First-principles data

r2SCAN run on ordered In₀.₁₂₅Ga₀.₅Al₀.₃₇₅Sb (space group Cm), As_Sb (site 2 of 8), 1 of 24 replaced finished: theoretical widest gap near the Fermi level = 0.605 eV, theoretical gap between filled and empty levels = 0.605 eV